{"compound": "α-cristobalite SiO2(101) with 4.9 single silanols per nm²", "system": "O atom (in Cl2HHfO2; bonded to H, O and Hf) of the adsorbed product of the step O-HfCl3* + H2O2 → O-HfCl2(OOH)* + HCl (earlier: HfCl4 binds at O-H and loses Cl as HCl), coverage 0.61 per nm²", "method": "PBEsol ΔSCF on r2SCAN+rVV10 geometries", "remark": "its lab check passed, but had no case like this; the product may have lower forms; less sure, as electrons probably drifted into a level that the hole pulls down", "O 1s BE (vs. E_vac of the adsorbate-free surface, one-point calibration to experiment) [eV]": 540.95, "O 1s chemical shift referenced to the substrate's own O 1s line [eV]": 3.00}